rev-vdW-DF2 on r2SCAN+rVV10 geometries gives one CO2 molecule in GeSe$_2$ glass (deepest energy well in a single cell, centered 3.15 Å from the closest atom of the undisturbed matrix, with a closest contact of 3.34 Å between C and Se) (remark: not checked against measurements; a learned potential made the glass) a solution energy (relative to the free gas, negative if bound) of -0.33 eV.
r²SCAN predicts that Ti on Hf's site in HfZrO4 (space group Pc) (net spin 1 μB at charge -1 and 2 μB at charge -2) (remark: such energies were too low in their lab check) has a vertical photoionisation energy for electron release from charge state -2 of 0.96 eV.
PBEsol on r2SCAN geometries gives an extra Ru atom in amorphous As2Se3 (charge +4, Fermi level at mid-gap, mean over cells' lowest sites) (remark: not checked against measurements; a learned potential made the glass; the guest binds to a flaw of the glass in some cells) an incorporation energy with respect to bulk Ru of 2.17 eV and a dissolution energy with respect to a free Ru atom of -5.60 eV.
TASK on r2SCAN+rVV10 geometries gives the HfN(110)/wz-AlN(0001)/HfN(110) stack in short circuit (8-cation-layer monodomain film, abrupt interfaces, NaCl-type HfN strained to match) (remark: the same calculation in HSE06 missed its lab check) an n-type SBH (polarization away from the interface) of 3.57 eV, an electron SBH at the interface on the head side of the polarization vector of 2.32 eV, a Φ$_p$ (P pointing away from the interface) of 2.41 eV and a hole barrier Φ$_h$ at the interface with positive bound polarization charge of 3.66 eV.
r2SCAN+rVV10 gives initially bare NiSi(010), in the setting Pnma, whose b is the shortest axis, after adsorbing 0.9 N per nm² (1.13 nm² cell) (remark: a rebuilt layer, which a real surface needn't reach; the starting surface has a lower form) a Q$_{Bader}$ (mean, before modification) of surface Ni that ends up bonded to 1 added N of -0.48 e, a q_Ni from Bader analysis, averaged over surface Ni with 1 bonded added N, after modification of -0.33 e, a pre-modification average Ni–Si back-bond distance (bonds that remain unbroken) at surface Ni sites that bind 1 added N of 2.320 angstrom and an average length of the unbroken Ni–Si back bonds after surface modification, for surface Ni atoms with 1 added N attached of 2.333 angstrom.
r2SCAN+rVV10//rev-vdW-DF2 predicts that the reaction Ni(iPr-amd)2(g) + Al(CH3)3(g) → NiAl(s) + 2 CH3CH(CH3)NC(CH3)NC(CH3)CH3(g) + 3/2 C2H4(g) + 5/2 H2(g) (iPr-amd: N,N'-diisopropylacetamidinate) (remark: this method missed its lab check, putting depositions too far uphill) has a ZPE-uncorrected reaction energy (electronic energies only) of 1.46 eV, a ΔG$_{rxn}$ (200 °C, each gas at 1 bar) of -1.72 eV, a ΔG$_{rxn}$ (300 °C, each gas at 1 bar) of -2.26 eV and a ΔG$_{rxn}$ (400 °C, each gas at 1 bar) of -2.81 eV.
r²SCAN predicts that an O atom (bonded to 2 In, 1 Ga and 1 Zn; to 2 In and 2 Ga without the defect; 1.54 Å from the defect) at an O vacancy (charge +2; the missing O was bonded to 2 In and 2 Zn; nearest metals In at 1.8 Å, Zn at 2.0 Å, Zn at 2.3 Å, In at 3.0 Å and Ga at 3.3 Å) in a-In–Ga–Zn–O with cation ratio In:Ga:Zn = 2:3:1 (remark: such values missed their lab check; a learned potential made the glass) has a ¹⁷O quadrupole coupling constant (C_Q) of 1.40 MHz and an EFG tensor asymmetry of 0.65.
HSE06//r2SCAN+rVV10 predicts that an isolated Na adatom on single-layer MoS$_2$ (remark: the same calculation in r2SCAN+rVV10 missed its lab check on barriers; the program warned about an electronic state) has a hopping barrier along the easiest diffusion direction of 0.112 eV.